{"formula": "ferroelectric Pca2_1 Hf0.5Zr0.5O2(001) film sandwiched between Ir(111) electrodes under short-circuit conditions", "case": "ferroelectric: ordered alloy, 8 cation layers, single domain, electrodes: FCC Ir strained to the ferroelectric, interfaces: abrupt, polarization reference: cubic fluorite", "xc": "TASK on r²SCAN+rVV10 geometries", "remark": "the same calculation in HSE06 missed its lab check; the electrode is strained by up to 6.7%", "hole barrier Φ_h at the interface with positive bound polarization charge [eV]": 1.67}
{"formula": "short-circuited TaC(111)/Pca2_1-Hf0.5Zr0.5O2(001)/TaC(111) heterostructure with each electrode terminated by its C plane", "case": "8 cation planes thick, ordered alloy, rock-salt TaC strained to fit the film, single domain, polarization counted from cubic fluorite", "xc": "TASK on r²SCAN+rVV10 geometries", "remark": "the same calculation in HSE06 missed its lab check; an electrode reconstructed; an interface reacted", "hole barrier Φ_h at the interface with positive bound polarization charge [eV]": 2.35}